First-principles data

formula; symmetry; system; observed; functional; calculated band-gap energy [eV]
C14H12F4At2N2; P21/c; -; -; r2SCAN+D4; 3.31
Pd2Rb3CsH8; P-4; at 1 gigapascals; -; HSE06; 4.30
CsLiSn4Cl10; I422; -; -; HSE06@PBE; 3.76
AgAlS2; P3m1; +1% uniaxial strain along [11-20], other dimensions held; unstrained AgAlS2 (chalcopyrite, I-42d): band gap 3.13 eV; B3PW91; 3.10
C22H12S2; P21; at 2 gigapascals; -; M06-SX; 2.17
AlAu4U; F-43m; -; -; HSE06; 0.00
Cu2PtMn; P4/mmm; at 5 gigapascals; -; HISS; 0.00
Pt2ZrVS8; P3m1; at 0.5 gigapascals; -; HSE06+D3(BJ); 0.00
WNb5; Cmmm; -; -; LDA; 0.00
BiIn2Se; Imma; -; -; HSE06; 0.00
AuCuCs2Cl2Br4; I4/mmm; ε_[100] = -2%, uniaxial; -; HSE06; 1.26
Kr; Im-3m; at 1.5 GPa; Kr (solid) at ambient pressure: band gap 11.6 eV (direct); TPSSh; 8.72
C2N2Te3; Pnma; at 1 gigapascals; -; evGW0@PBEsol; 2.82
ScRbTe2; R-3m; -; -; r2SCAN; 1.19
NiPtCuAl3; Pmm2; -; -; r2SCAN; 0.00
SrAuAs; P-6m2; at 1 GPa; -; PBEsol; 0.00